## As2Se3 (amorphous), reaction As-Se + H2 → As-H + H-Se of one molecule with one As-Se bond, prior to gas exposure, at one typical 2.42 Å bond between the As to be attacked (bound to 3 Se) and the leaving Se (bound to 2 As, bond angle 91°)
r²SCAN+rVV10 results
remark: a learned potential made the glass
Bader charge of the attacked As: 0.52 e
Bader charge of the leaving Se: -0.34 e